According to DFT (PBEsol), Au$_7$CdInGa$_2$ [C2, monoclinic] has a density of states within about 0.4 eV of the Fermi energy of 0.306 states/eV per atom and a highest Gamma-point phonon wavenumber of the calculated cell of 177.6 cm^-1.

At the r2SCAN meta-GGA level, a palladium-for-indium substitution (site 1 of 2) in In$_3$Te$_4$ [R-3m, rhombohedral] (1-in-12 replacement) shows a density of states within about 0.4 eV of the Fermi energy of 0.287 states/eV per atom.

At the WC level, Fe$_5$Co$_6$Ga [Immm, orthorhombic] shows a density of states within about 0.4 eV of the Fermi energy of 0.819 states/eV per atom, a spin polarisation near the Fermi level of -57.31 % and a highest spin magnetic moment among all atomic sites of 2.703 Bohr magnetons.

At the HSE06 hybrid DFT level, Ti$_3$ZnC [R-3m, rhombohedral] shows a density of states within about 0.4 eV of the Fermi energy of 0.420 states/eV per atom.

At the optPBE-vdW level, a gold-for-hafnium substitution in HfNi$_2$Si$_2$ [I4/mmm, tetragonal] (1-in-5 replacement) shows a density of states within about 0.4 eV of the Fermi energy of 0.538 states/eV per atom.

At the DFT (PBEsol) level, neutral boron in an interstitial position in MoCuAl$_{10}$ [P-1, triclinic] (36-atom supercell) shows a density of states within about 0.4 eV of the Fermi energy of 0.448 states/eV per atom.

At the vdW-DF-C09 level, a neutral tin vacancy defect (site 2 of 2) in TaSn$_3$Se$_8$ [P-3m1, trigonal] (36-atom supercell) shows a density of states within about 0.4 eV of the Fermi energy of 0.532 states/eV per atom.

At the DFT (PBEsol) level, V$_5$IrGa$_2$ [I4/mmm, tetragonal] shows a density of states within about 0.4 eV of the Fermi energy of 1.231 states/eV per atom.

At the r2SCAN+D3(BJ)-ATM level, La$_8$Sb$_3$As$_2$S$_3$ [C2/m, monoclinic] shows a density of states within about 0.4 eV of the Fermi energy of 0.367 states/eV per atom and an energy relative to the composition-weighted average of La$_8$As$_5$S$_3$ and La$_8$Sb$_5$S$_3$ in their R-3m forms of 31.58 meV atom⁻¹.

According to HSE03, a neutral As vacancy in NiZnAs [F-43m] (24-atom cell) has a density of states within about 0.4 eV of the Fermi energy of 0.357 states/eV per atom.

According to HSE06 hybrid DFT, La$_2$Ir$_4$CuGa$_3$ [P-4m2, tetragonal] has a density of states within about 0.4 eV of the Fermi energy of 0.323 states/eV per atom.

According to SOGGA, Fe substituting for Al (next to 8 Al and 4 W) in W4PtCuAl10 [I4/mmm] (5% Fe) has a density of states within about 0.4 eV of the Fermi energy of 0.454 states/eV per atom, a spin polarisation near the Fermi level of -7.15 %, a net spin magnetization integrated over the cell of 4.007 Bohr magnetons and a highest spin magnetic moment among all atomic sites of 2.714 Bohr magnetons.

At the DFT-LDA level, Ga substituting for Si (next to 2 Nb, 9 Si and 3 Ta) in TaNb2Si6 [C222] (1 in 24) shows a density of states within about 0.4 eV of the Fermi energy of 0.313 states/eV per atom.

According to HSE06 hybrid DFT, Ir$_3$NiSi$_2$ [P-4m2, tetragonal] has a density of states within about 0.4 eV of the Fermi energy of 0.398 states/eV per atom.

According to DFT (PBEsol), a neutral iron-on-rhodium antisite in CrFe$_4$Rh [F-43m, cubic] (24-atom supercell) (remark: doubtful) has a density of states within about 0.4 eV of the Fermi energy of 1.036 states/eV per atom, a spin polarisation near the Fermi level of 2.60 %, a net spin magnetization integrated over the cell of 22.8 Bohr magnetons and a highest spin magnetic moment among all atomic sites of 2.671 Bohr magnetons.

At the WC level, Zn2Sn2PBi3 [C2] shows a density of states within about 0.4 eV of the Fermi energy of 0.119 states/eV per atom.